| crystal | space group | system | observed | theory | remark | E_surf [J m⁻²] |
|---|---|---|---|---|---|---|
| orthorhombic Pd₅Rh | Cmmm, No. 65 | (010) facet, 11.6 Å thick | - | PET-OMAD-S (machine-learned potential) | - | 1.72 |
| NaLuSe2 | R-3m | (11-20) surface, 6.0 Å film | - | r2SCAN+SOC | - | 0.90 |
| monoclinic Al₂Cu₂Ni | Cm, No. 8 | (010) facet, 5.3 Å thick | - | optB86b-vdW | doubtful: it includes the strain energy of another functional's geometry | 1.91 |
| tetragonal CuAg | P4/nmm, No. 129 | (100) facet, 8.5 Å thick | - | vdW-DF-C09 | doubtful: it includes the strain energy of another functional's geometry | 1.81 |
| tetragonal Ag₂MgGeS₄ | I4̄, No. 82 | (100) facet, 8.5 Å thick | - | LDA | doubtful: it includes the strain energy of another functional's geometry | 0.71 |
| ZrTaSi | I4/mmm | (001) surface, 7.3 Å film | - | r2SCAN+SOC | - | 1.78 |
| tetragonal AgTiZr | I4mm, No. 107 | (100) facet, 9.3 Å thick | - | r2SCAN+SOC | - | 1.90 |
| FeCo4Ni7 | P-1 | (001) surface, 6.0 Å film | - | r²SCAN | - | 2.26 |
| hexagonal Ir₃Mn | P6̄m2, No. 187 | (112̄0) facet, 8.0 Å thick | - | r²SCAN | doubtful: it includes the strain energy of another functional's geometry | 2.40 |
| cubic Rh₄MgSe₈ | F4̄3m, No. 216 | (001) facet, 5.2 Å thick | - | PBEsol | - | 0.41 |
| SiC | Cm | (010) surface, 7.4 Å film | SiC (hexagonal, P63mc): mean surface energy 3 J/m² | WC | doubtful: it includes the strain energy of another functional's geometry | 1.38 |
| Cd5SeTe4 | Imm2 | (010) surface, 11.3 Å film | - | PET-OMat-S (machine-learned potential) | - | 0.21 |
| trigonal Al₂Cu₃NiHf₂ | P3m1, No. 156 | (112̄0) facet, 8.3 Å thick | - | PBEsol | - | 2.16 |
| tetragonal Sc₄AsSe₄ | I4/m, No. 87 | (110) facet, 12.0 Å thick | - | GAM | - | 0.63 |
| tetragonal RhFe₄Zr₅ | P4/mmm, No. 123 | (101) facet, 12.4 Å thick | - | r²SCAN | doubtful: it includes the strain energy of another functional's geometry | 2.17 |
| monoclinic In₂B₂PAs₃ | Cm, No. 8 | (010) facet, 7.5 Å thick | - | HSE12s | doubtful: it includes the strain energy of another functional's geometry | 0.27 |
| rhombohedral Sn₂Pd₄YMg | R3̄m, No. 166 | (101̄0) facet, 6.7 Å thick | - | optPBE-vdW | doubtful: it includes the strain energy of another functional's geometry | 1.21 |
| Pb5Se2Te3 | R-3m | (11-20) surface, 4.5 Å film | - | r2SCAN+rVV10 | - | 0.34 |
| Zr3W3N4 | C2 | (100) surface, 15.7 Å film | - | r²SCAN | - | 2.06 |
| orthorhombic ordered BaSe₀.₅Te₀.₅ | Pmmn, No. 59 | (100) facet, 11.9 Å thick | - | r²SCAN | - | 0.62 |
| tetragonal Ag₄Zr | I4/m, No. 87 | (110) facet, 9.2 Å thick | - | PBEsol | - | 1.44 |
| NiZn2Al6 | P-62m | (10-10) surface, 6.0 Å film | - | MACE-MPA-0 (machine-learned potential) | - | 0.82 |
| tetragonal CuMgP | P4/nmm, No. 129 | (001) facet, 12.2 Å thick | - | r²SCAN | - | 0.83 |
| orthorhombic TaLiO₃ | Cmcm, No. 63 | (010) facet, 11.3 Å thick | - | SCAN | doubtful: it includes the strain energy of another functional's geometry | 3.34 |